compound & space group & system & method & theoretical smallest direct gap [eV] \\
\hline
tetragonal PbMg4SeTe4 & No. 139 & at 2 GPa & HISS+SOC & 1.099 \\
Ba2OS & R-3m & - & DD-RSH-CAM & 3.910 \\
hexagonal YHBrI & No. 186 & at 1 GPa & HSE06+D3 & 4.277 \\
RbK2LaBr6 & R3 & - & HSE06 & 5.804 \\